{"compound": "hexagonal GaN", "system": "germanium-on-gallium substitution paired with interstitial fluorine, charge 0, Cs symmetry, atom: the defect's F, with 1 Ge, 2 Ga and 6 N as neighbours", "method": "r²SCAN", "remark": "further local modes may be missing", "Einstein frequency along the stiffest axis (all other atoms fixed) [1/cm]": 496, "second-highest vibrational wavenumber from the single-atom partial Hessian (all other atoms frozen) [1/cm]": 480, "Einstein wavenumber along the softest principal axis (all other atoms fixed) [1/cm]": 422}
{"compound": "wurtzite AlN", "space_group": "P63mc", "system": "yttrium-on-aluminum substitution paired with interstitial nitrogen, charge +2, C1 symmetry, atom: the defect's N, with 1 N, 1 Al and 1 Y as neighbours", "method": "r²SCAN", "Einstein frequency along the stiffest axis (all other atoms fixed) [1/cm]": 1308, "second-highest vibrational wavenumber from the single-atom partial Hessian (all other atoms frozen) [1/cm]": 471, "Einstein wavenumber along the softest principal axis (all other atoms fixed) [1/cm]": 310}
{"compound": "corundum (Al2O3)", "system": "lithium-on-aluminum substitution, charge -2, C3 symmetry, atom: the defect's Li, with 6 O as neighbours", "method": "r²SCAN", "Einstein frequency along the stiffest axis (all other atoms fixed) [1/cm]": 509, "second-highest vibrational wavenumber from the single-atom partial Hessian (all other atoms frozen) [1/cm]": 508, "Einstein wavenumber along the softest principal axis (all other atoms fixed) [1/cm]": 402}
{"compound": "diamond-cubic Ge", "system": "sulfur at a substitutional site, at the measured lattice, charge +1, Td symmetry, atom: the defect's S, with 4 Ge as neighbours", "method": "r²SCAN", "remark": "the cell may be too small", "Einstein frequency along the stiffest axis (all other atoms fixed) [1/cm]": 191, "second-highest vibrational wavenumber from the single-atom partial Hessian (all other atoms frozen) [1/cm]": 190, "Einstein wavenumber along the softest principal axis (all other atoms fixed) [1/cm]": 189, "highest single-atom vibrational wavenumber in a 64-site cell with one k-point and all other atoms frozen [1/cm]": 190}
{"compound": "zinc-blende InP", "space_group": "F-43m", "system": "oxygen-on-phosphorus substitution paired with a silicon-on-indium substitution, charge +2, Cs symmetry, atom: the defect's O, with 1 Si and 1 In as neighbours", "method": "r²SCAN", "remark": "the defect has a further local mode, which wasn't calculated", "Einstein frequency along the stiffest axis (all other atoms fixed) [1/cm]": 706, "second-highest vibrational wavenumber from the single-atom partial Hessian (all other atoms frozen) [1/cm]": 267, "Einstein wavenumber along the softest principal axis (all other atoms fixed) [1/cm]": 225}
{"compound": "zinc-blende SiGe", "space_group": "F-43m", "system": "P on Ge's site next to P on Si's site, an ordered alloy, charge 0, C3v symmetry, atom: the defect's P nearest to Si, with 3 Si as neighbours", "method": "r²SCAN", "Einstein frequency along the stiffest axis (all other atoms fixed) [1/cm]": 365, "second-highest vibrational wavenumber from the single-atom partial Hessian (all other atoms frozen) [1/cm]": 365, "Einstein wavenumber along the softest principal axis (all other atoms fixed) [1/cm]": 175}
{"compound": "alpha-quartz GeO2", "space_group": "P3121", "system": "vacancy of Ge next to interstitial H, charge 0, C1 symmetry, atom: the defect's H, with 1 O as neighbours", "method": "r²SCAN", "Einstein frequency along the stiffest axis (all other atoms fixed) [1/cm]": 3554, "second-highest vibrational wavenumber from the single-atom partial Hessian (all other atoms frozen) [1/cm]": 860, "Einstein wavenumber along the softest principal axis (all other atoms fixed) [1/cm]": 514}
{"compound": "zinc-blende GaAs", "space_group": "F-43m", "system": "Ga on As's site next to N on As's site, charge 0, Cs symmetry, atom: the defect's N, with 4 Ga as neighbours", "method": "r²SCAN", "remark": "the ground state's spin is unsure; a nearby empty level may soften the modes too much; another spin is lower in r2SCAN", "Einstein frequency along the stiffest axis (all other atoms fixed) [1/cm]": 465, "second-highest vibrational wavenumber from the single-atom partial Hessian (all other atoms frozen) [1/cm]": 441, "Einstein wavenumber along the softest principal axis (all other atoms fixed) [1/cm]": 438}